First-principles data

DFT (r2SCAN) run on near-interface V_In, a-Al₂O₃ on bixbyite In₂O₃(001), depth into In₂O₃ (bixbyite) from interface 1: 3.7 Å (remark: one site in one model; a metastable level in HSE06; the same calculation in HSE06 missed its lab check) finished: transition level above valence band of bixbyite In2O3 (0/-1) = 1.33 eV, transition level above valence band of bixbyite In2O3 (-1/-2) = 0.66 eV, transition level above valence band of bixbyite In2O3 (-2/-3) = 1.13 eV